Calculated properties

OH-terminated monoclinic HfO₂(-111) (2.3 terminal and 2.3 bridging OH nm⁻²), reaction Ru(EtCp)2 → Ru(EtCp)* + EtCp* (Ru(EtCp)2 = bis(ethylcyclopentadienyl)ruthenium), 1.31 nm² surface unit cell, gas-phase pressure of 10 Pa; transition-state theory on HSE06-D3(BJ)//r2SCAN+rVV10 (remark: r2SCAN+rVV10 missed its lab check on sticking probabilities; the product can fall back, so it assumes a further step that takes 1 s; with estimated vibrations); lg(r_net / s⁻¹) per site, competing pathways excluded, T = 150 °C -20.6; lg(r_net / s⁻¹) per site, competing pathways excluded, T = 250 °C -18.8; lg(r_net / s⁻¹) per site, competing pathways excluded, T = 350 °C -18.1; lg(r_net / s⁻¹) per site, competing pathways excluded, T = 450 °C -17.5